First-principles data

trigonal MnFe2 (P-3m1, #164) | DFT-PBE | heat of formation: 0.12 eV/atom
rhombohedral ordered W0.5Mo0.5B2 (R-3m, #166) | DFT-PBEsol | heat of formation: -0.44 eV/atom
HgCl (I4/mmm) | PBEsol+D3(BJ) | heat of formation: -0.63 eV/atom [experimental value: formation enthalpy -265.37 kJ/mol for Hg2Cl2 (calomel, 298 K)]
orthorhombic ordered Cd0.8Hg0.2S (Imm2, #44) | r²SCAN+rVV10 | heat of formation: -0.72 eV/atom
InGaSe2 (R3m) | PET-MAD-S 1.6+D3(BJ) (machine-learned potential) | heat of formation: -0.65 eV/atom
trigonal LaYLu2O6 (P-3m1, #164) | DFT-PBE | heat of formation: -3.48 eV/atom
trigonal magnesium bismuthide | PBEsol+D3(BJ) | heat of formation: -0.24 eV/atom [experimental value: formation enthalpy -155 kJ/mol (La2O3 type (D5_2), 298 K)]
hexagonal ordered ZnCl1.5Br0.5 (P-6m2, #187) | PBEsol+D3(BJ) | heat of formation: -0.88 eV/atom
monoclinic Ti2Ta3C5 (C2/m, #12) | DFT-r2SCAN | heat of formation: -0.92 eV/atom
trigonal Cd4Mg2SeS5 (P3m1, #156) | DFT-PBEsol | heat of formation: -0.88 eV/atom
fluorite cadmium fluoride | PET-MAD-S 1.6 (machine-learned potential) | heat of formation: -2.52 eV/atom [experimental value: formation enthalpy -700.4 kJ/mol (298 K, fluorine bomb calorimetry)]
W2Ta2Ge3Si5 (Pm) | DFT-r2SCAN | heat of formation: -0.19 eV/atom
monoclinic W3VSi8 (C2/m, #12) | DFT-PBE | heat of formation: -0.32 eV/atom
cassiterite (tin dioxide) | DFT-PBEsol (remark: doubtful: it includes the strain energy of another functional's geometry) | heat of formation: -1.76 eV/atom [experimental value: formation enthalpy -580.7 kJ/mol (tetragonal, 298 K)]
cubic Sr2TiMnO6 (Fm-3m, #225) | DFT-PBE (remark: doubtful: it includes the strain energy of another functional's geometry) | heat of formation: -2.92 eV/atom
KBiTi2O6 (I-42m) | DFT-PBE | heat of formation: -2.31 eV/atom